Calculated properties

- PdLi3 (#225): PBEsol + Boltzmann transport with electron-phonon scattering (remark: the same calculation in r2SCAN missed its lab check on Hall coefficients for a constant mean free path) ordinary R_H (295 K, B → 0) 0.827 ×10⁻¹⁰ m³/C, Hall mobility limited by electron-phonon scattering at T = 295 K 8.3 cm2/V·s
- aqueous cleavage of the Si-Si bond of SiH3-SiH3 (a cluster model of silicon) by F⁻ with NH4⁺, 3 additional explicit water molecules, 1 M preassociated etchant, associative pathway: B3LYP-D4/C-PCM (remark: this method missed its lab check; rough, as its top isn't a saddle) increase in Gibbs energy at 25 °C across the pair of points setting the barrier in ωB97M-V 116.4 kJ/mol
- a-InGaZnO4 obtained at a quenching rate of 3 K ps⁻¹, Zn atom (with a share of the trapped electrons; neighbours O at 1.92, 2.09 and 2.11 Å; nearest metal Ga at 2.44 Å; 1.77 Å from the defect) at an O vacancy (charge 0; the missing O was bonded to 1 Ga and 2 Zn; nearest metals Ga at 1.4 Å, Zn at 1.8 Å, Zn at 1.9 Å, Ga at 2.9 Å and Ga at 3.0 Å): r2SCAN (remark: not checked against measurements; a learned potential made the glass; with the core hole its sign may differ) ΔE_B(Zn 1s, initial state) with respect to the pristine-film Zn average 0.70 eV, change in the atom's initial-state Zn 1s binding energy on introducing the defect 0.65 eV
- gas-phase reaction TeHF → Te + HF: transition-state theory on ωB97M(2)//PBE0-D3(BJ) (remark: not checked against measurements; the products need a change of spin) base-10 logarithm of the high-pressure limiting rate constant (in s⁻¹) at 200 °C -7.9, base-10 logarithm of the high-pressure limiting rate constant (in s⁻¹) at 300 °C -4.2, base-10 logarithm of the high-pressure limiting rate constant (in s⁻¹) at 400 °C -1.6